- subsurface interstitial H under the Al-terminated NiAl(100) surface, the most weakly bound atom of an adsorbed layer of 10.6 H atoms/nm² (7 per cell), with the others left on the surface, most stable site up to 2.15 Å deep: RPBE on rescaled rev-vdW-DF2 geometries (remark: the same calculation in rev-vdW-DF2 missed its lab check on pure metals) energy relative to adsorbed H 0.58 eV
- acetic acid adsorbed on AlN(10-10), with one NH2 on each top Al and one H on each top N, coverage 1.08 per nm², reacted: split into C2H3O2 (unbound) and H (on N), 1 O-H bond opened: HSE06-D3//r2SCAN+rVV10 (remark: not checked against measurements; other products may be lower) reactive adsorption energy relative to the gas-phase molecule (negative = exothermic) -1.22 eV
- unsupported (101) slab of rutile GeO<sub>2</sub> (space group P42/mnm) containing 10 cation layers, bare: r2SCAN+rVV10 (remark: not checked against measurements) average bond length of 2-fold coordinated surface O 1.83 Å, average Bader charge of 2-fold coordinated surface O -1.22 e
- β-Si<sub>3</sub>N<sub>4</sub> (0001) surface with NH<sub>2</sub> and NH densities of 6.0 and 6.0 nm⁻², respectively, reaction N-H* + VO(OiPr)3 → N-VO(OiPr)2* + iPrOH (first ligand exchange), 1.50 nm² cell: r2SCAN+rVV10 TS distance between the H and O atoms that become bonded 1.21 Å, TS distance between the V and N atoms that become bonded 2.04 Å, d(N–H) at the TS (bond cleaved) 1.27 Å, d(V–O) at the TS (bond cleaved) 2.21 Å, lower bound on ν‡ (imaginary mode, absolute value) 1025 cm^-1
- forward step Co(CH<sub>3</sub>N(CH<sub>3</sub>)CH<sub>2</sub>CHN(CH<sub>3</sub>)CH<sub>3</sub>)* → Co* + CH<sub>3</sub>N(CH<sub>3</sub>)CH<sub>2</sub>CHN(CH<sub>3</sub>)CH<sub>3</sub>* on the mixed Co/Si-terminated CoSi<sub>2</sub>(110) surface: rev-vdW-DF2 d<sub>TS</sub>(Co-N), breaking bond 3.12 Å, TS imaginary mode frequency with a frozen slab (absolute value) 23 cm^-1, q<sub>Bader</sub>(ads) at the TS -0.67 e, ΔE<sub>ZPE</sub>‡ for the forward reaction -0.04 eV
- sinoite (Si<sub>2</sub>N<sub>2</sub>O), pair made of aluminum replacing silicon and phosphorus replacing silicon (Al<sub>Si</sub>–P<sub>Si</sub>), in its lowest form at each charge: HSE06 hybrid DFT (remark: the pair may not be bound; not checked against measurements) ε(0/-2) − E<sub>VBM</sub> at ΔV/V = -1.5% (hydrostatic) 5.463 eV, ε(0/-2) − E<sub>VBM</sub> at ΔV/V = +1.5% (hydrostatic) 5.270 eV, Fermi level above E<sub>V</sub> at which the stable charge state changes between 0 and -2, with -2% biaxial strain in the (001) plane 5.645 eV, Fermi level above E<sub>V</sub> at which the stable charge state changes between 0 and -2, with +2% biaxial strain in the (001) plane 5.133 eV, (0/-2) charge transition level above the VBM at -1% strain under uniaxial stress along [100] 5.393 eV, (0/-2) charge transition level above the VBM at +1% strain under uniaxial stress along [100] 5.331 eV
- SiH<sub>3</sub>CH<sub>3</sub>(a) → SiH<sub>2</sub>CH<sub>3</sub>(a) + H(a) on Si-terminated Mo<sub>3</sub>Si(110) predosed to a coverage of 17.0 O atoms/nm², 1.35 nm² cell: rev-vdW-DF2 (remark: this method missed its lab check on clean surfaces' barriers; the layer has a lower arrangement that the search missed; the surface itself rearranges; counts from the reactant's rearranged layer; the top may be too high, as its layer is in a higher form than the reactant's; the search may have missed a lower arrangement of the layer; may include a further rebuilding of the surface; it binds differently on the clean surface) ΔE<sub>a</sub>,app (covered − clean), with gas-phase reference states 1.50 eV
- the gas-phase dissociative electron attachment e⁻ + VCl3(OtBu) → VCl3 + OtBu⁻: ωB97M-V//ωB97X-D3(BJ) (remark: not checked against measurements) thermochemical onset at 0 K 1.49 eV
- Al(CH<sub>3</sub>CH(CH<sub>2</sub>)CH<sub>3</sub>)3Cl on Al-terminated D0_23 ZrAl<sub>3</sub>(110): rev-vdW-DF2 Bader net charge Q<sub>ads</sub> -0.97 e, ΔΦ<sub>ads</sub> at an area of 2.45 nm² per adsorbate 0.11 eV, largest harmonic frequency of the adsorbed species 3008 cm^-1
- reaction Ti(C6H6)2(g) + 6 Al(CH3)2Cl(g) + 9/2 H2(g) → Al3Ti(s) + 3 Al(CH3)Cl2(g) + 2 C6H6(g) + 9 CH4(g): r2SCAN+rVV10//rev-vdW-DF2 (remark: this method missed its lab check, putting depositions too far uphill) reaction energy without zero-point or thermal corrections -7.53 eV, free energy of reaction, ΔG<sub>r</sub>, at 200 °C and a partial pressure of 1 bar for each gas -7.25 eV, free energy of reaction, ΔG<sub>r</sub>, at 300 °C and a partial pressure of 1 bar for each gas -7.34 eV, free energy of reaction, ΔG<sub>r</sub>, at 400 °C and a partial pressure of 1 bar for each gas -7.41 eV
- hydroxylated β-Ga2O3(010), with 5.8 terminal OH and 5.8 bridging OH per nm², O atom (in C2H6GaO3; bonded to 2 O; accepting an H bond from O) of the adsorbed product of the step O-GaMe2* + O3 → O-GaMe(OOOMe)* (earlier: GaMe3 binds at O-H and loses Me as CH4), coverage 0.73 per nm²: PBEsol ΔSCF on r2SCAN+rVV10 geometries (remark: not checked against measurements; the product may have lower forms; less sure, as electrons probably drifted into a level that the hole pulls down) core-level O 1s binding-energy shift relative to O bonded to 2 O in gaseous O<sub>3</sub> -7.51 eV
- one adsorbed P atom on an Mo(211) substrate: DFT (PBEsol) (remark: the same calculation in r2SCAN+rVV10 missed its lab check on barriers) E<sub>d</sub> (hopping, easiest direction) 0.580 eV, hopping barrier in the direction with the second-lowest diffusion barrier 1.427 eV
- Si3N4 on the polar faces of GaN, Si atom (bonded to 3 N at 1.64 to 1.71 Å; 1.9 Å from the defect's centre; 4.5 Å into the amorphous Si3N4 from the interface at the N face (000-1) of GaN) at an N vacancy (charge +3; 5.3 Å into the amorphous Si3N4 from the interface at the N face (000-1) of GaN) in a stack: r2SCAN ΔSCF on HSE06 geometries (remark: atoms' shifts narrowly missed their lab check; one small model of the interface; includes a wider rearrangement of the stack; the frozen core made Si's shifts 12% too large in test molecules) silicon 2p binding energy minus its average over the interior of the amorphous Si<sub>3</sub>N<sub>4</sub> lacking the defect 0.97 eV
- thermal ALD of TaSi<sub>2</sub> on Si-terminated TaSi<sub>2</sub>(10-12) using Ta(CH<sub>3</sub>O)<sub>5</sub> and then SiH<sub>2</sub>I<sub>2</sub>, doses: 10 Pa for 2 s then 100 Pa for 10 s, with 5 s purges: a mean-field microkinetic model on r2SCAN+rVV10//rev-vdW-DF2 (worse than guessing on published processes) (remark: this model missed its lab check; growth from the precursor alone may be false; the model has no sink for the precursor's carbon, so any that stays limits growth; some by-products' volatility is assumed; saturation is unsure, as dense layers rebuild the surface; no growth of TaSi2, with solid SiO2 favoured; that may be false, as this functional puts deposition too far uphill) net growth per cycle of silicon at a deposition temperature of 100 °C 0.00 atoms/nm², net growth per cycle of tantalum at a deposition temperature of 100 °C 0.00 atoms/nm²
- hydroxylated α-Al2O3(0001), with 15.3 bridging OH per nm², band of the O-H stretch of hydrogen-bonded OH bonded to two Al and Hf (the lower in wavenumber of 2 such; one mode per cell) at the reacting site after the step O-H* + Hf(OMe)4 → O-Hf(OMe)3* + MeOH, 1.4 nm² cell: DFT (PBEsol) (remark: the product may have lower forms) mean bond length ⟨r⟩ of the stretching bonds 0.987 Å
- the reaction cyclo[CH2CH2CH2CH2CH2CH2CHCH]* → cyclo[CH2CH2CH2CHCH2CH2CHCH]* + H* on Ir(100): optB88-vdW//rev-vdW-DF2 (remark: the same calculation in rev-vdW-DF2 missed its lab check) activation energy from the adsorbed reactant 0.73 eV, E<sub>TS</sub> relative to the gas-phase reactant -1.30 eV